formula, case, theory, remark, result
(101) surface of α-cristobalite SiO2 with a single-silanol density of 4.9 nm⁻², "Hf atom (in C6H15HfO3; bonded to 3 O, and to 2 O of the surface) of the adsorbed product of the step O-Hf(OiPr)3* + H2O → O-Hf(OH)(OiPr)2* + iPrOH (earlier: Hf(OiPr)4 monomer binds at O-H and loses OiPr as iPrOH), at a coverage of 0.61/nm²", PBEsol ΔSCF on r2SCAN+rVV10 geometries, not checked against measurements; the product may have lower forms; less sure for a transition metal in a compound, core-level Hf 4f7/2 binding-energy shift (relative to Hf bonded to 4 O in gaseous Hf(OiPr)4) 0.99 eV
amorphous HfO2 with 6.7 F per nm², "surface Hf atom (bonded to 3 O and 3 F, and to O of the adsorbate; 2.5 Å below the adsorbate-free surface's top heavy atom) beside reacted acetic acid (split into C2H3O2 (on Hf) and H (on O)), coverage 0.84 per nm²", r2SCAN ΔSCF on r2SCAN+rVV10 geometries, "its lab check passed, but had no case like this; one small patch, and a learned potential made the glass; the surface is metastable, as it has a lower form; other products may be lower; less sure for a transition metal in a compound", Hf 4f7/2 binding energy shift relative to the substrate peak 0.99 eV; initial-state component of the Hf 4f7/2 binding energy shift with respect to the substrate line 0.74 eV; final-state component of the Hf 4f7/2 CLS (referenced to the substrate line) 0.25 eV